Ta4Ga2C (#55), (011) surface plane by DFT-r2SCAN => specific surface energy 2.6 J/m²
V2O3 (Ia-3), (111) surface by DFT-r2SCAN (remark: may be polar) => specific surface energy 1.1 J/m²
Rb2MgBr4 (#139), (110) surface plane by r2SCAN+rVV10 => specific surface energy 0.3 J/m²
ordered Ta0.5Nb0.5 (#65), (113) surface plane by DFT-r2SCAN => specific surface energy 2.7 J/m²